DFT results

compound; theory; remark; 0 K thermochemical threshold energy [eV]
dissociative electron ionisation of an isolated IrHCl₂ molecule into IrHCl⁺, atomic chlorine and 2 outgoing electrons; r2SCAN-D4//ωB97X-D3(BJ); not checked against measurements; 13.04